DFT (r2SCAN) predicts that an In atom (bonded to 5 O and 1 H; to 6 O without the defect; 2.04 Å from the defect) at an O vacancy holding one H (charge +1; as H on metal; the missing O was bonded to 2 In and 2 Zn; nearest metals Zn at 1.7 Å, In at 2.2 Å, In at 2.5 Å, Zn at 2.7 Å and Ga at 3.2 Å) in amorphous In-Ga-Zn oxide (In:Ga:Zn = 1:1:2) (remark: such values missed their lab check, which had only other elements; a learned potential made the glass; the sign means little, as η is near 1) has a ¹¹⁵In NMR quadrupolar coupling parameter C_Q of 210 MHz and a quadrupolar asymmetry of 0.99.
RPBE-D3(0) on r2SCAN+rVV10 geometries predicts that one N atom on free-standing graphene with a Stone-Wales defect (remark: r2SCAN+rVV10 missed the one such barrier measured; bonds of the sheet break open; partly strain, at r2SCAN+rVV10's lattice constant) has an E(TS) − E(sheet) − E(free atom) for passage through the sheet of -1.29 eV, a transition-state energy for passing through the sheet, relative to ½ N2 of 3.74 eV and an energy relative to an adatom on the pristine sheet, at the transition state for passing through of -0.63 eV.
harmonic transition-state theory on RPBE//rev-vdW-DF2 predicts that breakdown of SiH3SiH already adsorbed on Si/Ti-terminated Ti5Si3(0001) into SiH3* and SiH* (remark: the program warned about an electronic state; an earlier saddle may be higher) has a log10 of the rate constant of the forward reaction in s⁻¹ at 200 °C of 7.9, a log10 of the rate constant of the forward reaction in s⁻¹ at 300 °C of 8.6, a log10 of the rate constant of the forward reaction in s⁻¹ at 400 °C of 9.2 and a common logarithm of the rate constant of the back reaction in s⁻¹ per site, at 300 °C and unit coverages of 1.1.
PBEsol on HSE06 geometries gives In on P's site in zinc-blende InP [F-43m] (charge 0, spin 1, about C3v symmetry, nucleus: In with 4 In at 2.65 to 2.79 Å, part of the defect and with the most spin) (remark: the isotropic part lacks core polarization) a Fermi contact hyperfine parameter a of ¹¹⁵In of -63.6 MHz and an anisotropic ¹¹⁵In hyperfine interaction constant b (A∥ = a + 2b) of -62.1 MHz.
B3LYP-D4/C-PCM with 12 explicit outer waters gives [Fe(C2O4)2(H2O)2]²⁻(aq) (octahedral, quintet, ligand bound by 4 carboxyl O; ligand, in any protonation state: oxalate) a Fe–O(ligand carboxyl) bond distance (mean) of 2.137 Å, an average Fe–OH₂ bond length of 2.188 Å, a total number of HBs donated to the outer solvating waters of 4 and a number of hydrogen bonds accepted from outer-sphere water molecules of 10.
ωB97M-V/C-PCM//B3LYP-D4 predicts that the aqueous cleavage of the Si-O bond of Si(OH)F2-OH by HF with HCl (3 further explicit waters, etchant at 1 mol/L, its parts already together, associative path) (remark: this method missed its lab check; the change with temperature is unreliable) has a base-10 logarithm of the per-bond Eyring rate in s⁻¹ at 80 °C and a pre-associated etchant concentration of 1 mol L⁻¹ of 4.6.
RPBE//r2SCAN+rVV10 gives the removal of one surface atom as SiBr(g) on (2×1) Si(100) with Br on every dimer atom, one each (1.18 nm² slab cell) (remark: not checked against measurements; an upper bound) a removal energy at the easiest site found, with any ligands taken from the surface of 4.83 eV.
HISS gives an unsaturated bond on a Si atom bonded to three O atoms, close to the interface of SiO2 on Si0.5Ge0.5(001) strained to match Si (3.6 Å into the amorphous SiO2 from interface 2, total charge 0, reaction: Si-H + HF → Si-F + H2) (remark: one path at one site in one model; not checked against measurements) a backward barrier of 2.84 eV.
B2GP-PLYP-D3(BJ)//ωB97X-D3(BJ) predicts that the gas-phase dissociative electron attachment e⁻ + Cu(acac)(py) → Cu(py)⁻ (as loosely held pieces) + acac (acac: acetylacetonato, py: pyridine) (remark: not checked against measurements) has a 0 K thermochemical threshold energy of 3.54 eV.
optB86b-vdW on r2SCAN geometries gives diffusion of interstitial Zn in hexagonal titanium diboride [P6/mmm] (remark: not checked against measurements; may not be converged with the cell's size) a solution energy at the highest saddle point, relative to bulk Zn of 10.55 eV.
HSE06 (partly with r2SCAN force constants) + T-matrix and Boltzmann transport predicts that a vanadium substitutional on Zn in wurtzite zinc oxide [P6_3mc] (charge state +1, 2 unpaired electrons, free-carrier scattering neglected, defect concentration 1 × 10²⁰ cm⁻³) (remark: the same calculation in r2SCAN missed its lab check on dopants that give free carriers; the defect's scattering is probably a little low; leaves out scattering by the defect's spin or reorientation) has an average phonon-defect scattering rate at 1.5 THz due to force-constant changes only of 0.38 ns⁻¹, an average phonon-defect scattering rate at 2 THz due to force-constant changes only of 1.1 ns⁻¹, an average phonon-defect scattering rate at 3 THz due to force-constant changes only of 15 ns⁻¹ and an average phonon-defect scattering rate at 4 THz due to force-constant changes only of 9.4 ns⁻¹.
DD-PBE0 on HSE06 geometries gives a Si_Hf-Zr_Hf pair in ferroelectric orthorhombic hafnium oxide (charge +1, spin 1/2, about C1 symmetry, nucleus: Hf with 7 O at 2.10 to 2.24 Å, 3.62 Å from the atom with the most spin) (remark: the electron may be partly the host's own) a Voronoi atomic spin population ρ of -0.001 electrons.